Computed values

According to rev-vdW-DF2, an ordered monolayer of the alkyne C8H6 (R-C≡CH → RCC* + ½ H2, R = phenyl) on clean TiN(100) surface (3.74 × 10¹⁴ molecules/cm², 1 per cell) (remark: this kind of calculation missed its lab check; such tilts were far too large) has a tilt of the tails from the surface normal of 57 degrees.

According to rev-vdW-DF2, an ordered monolayer of the carboxylic acid C11H5F17O2 (R-COOH → RCOO* + ½ H2, R = 1H,1H,2H,2H-perfluorodecyl) on clean Ir(111) (2.62 × 10¹⁴ molecules/cm², 1 per cell) (remark: this kind of calculation missed its lab check; such tilts were far too large) has a tilt of the tails from the surface normal of 51 degrees.

At the rev-vdW-DF2 level, an ordered monolayer of the carboxylic acid C13H23F3O2 (R-COOH → RCOO* + ½ H2, R = 12,12,12-trifluorododecyl) on clean Ni(111) (3.21 × 10¹⁴ molecules/cm², 1 per cell) (remark: this kind of calculation missed its lab check; such tilts were far too large) shows a tilt of the tails from the surface normal of 55 degrees.

According to rev-vdW-DF2, an ordered monolayer of the silanetriol C10H7F17O3Si (O-H* + R-Si(OH)3 → O-Si(OH)2R* + H2O, R = 1H,1H,2H,2H-perfluorodecyl) on hydroxylated monoclinic HfO₂ (001) with a bridging OH coverage of 7.6 per nm² (3.79 × 10¹⁴ molecules/cm², 1 per cell) (remark: this kind of calculation missed its lab check; such tilts were far too large; the silanes aren't cross-linked) has a tilt of the tails from the surface normal of 17 degrees.